Calculations on the (10-10) surface of MoP in P-6m2 (WC-type structure, 16.8 Å slab, cut between atomic planes 1.87 Å apart, with P outermost on one side and Mo on the other, reconstructed in a cell of 6.36 × 6.47 Å, on the side cut with Mo outermost, for the Mo atom 1.43 Å below the outermost atom) with r²SCAN (remark: r2SCAN probably overstates the clean faces' magnetism) yield a Bader charge of 0.76 e and a shortest Mo-P distance of 2.385 Å. Calculations on the pre-reactive complex in the gas-phase insertion reaction of SiCl(CH3)3 with SiHCl to give CH3SiHClSiCl(CH3)CH3 (singlet) with PW6B95-D3(BJ)//ωB97X-D3(BJ) (remark: not checked against measurements) yield an enthalpy at 298 K relative to the separated reactants of -39.1 kJ/mol. Calculations on an interstitial H atom close to the interface of HfO2/SiO2 with Si0.75Ge0.25(001) pseudomorphically strained to Si (1.4 Å into the amorphous SiO2 from interface 4, the lower (001) face of Si0.75Ge0.25 against SiO2, bonded to 1 Si at charge +1, bonded to 1 Si at charge -1, Fermi level at the VBM of Si0.75Ge0.25, against H2 molecules) with HSE06 (remark: one site in one model; its rebonding leaves an atom further out short of a bond; not checked against measurements) yield a formation energy (charge +1) of 0.89 eV, a formation energy (charge 0) of 1.08 eV and a formation energy (charge -1) of 1.78 eV. Calculations on the O–Si complex (O(As)–Si(Al)) in cubic aluminum arsenide (charge 0, C3v symmetry, local vibrational mode: the 4th highest of 8, 2-fold degenerate, in a phonon gap) with r²SCAN (remark: its lab check passed, but had no case like this) yield an isotope shift of the harmonic wavenumber (³⁰Si in place of ²⁸Si at the defect's Si) of -2.0 cm-1.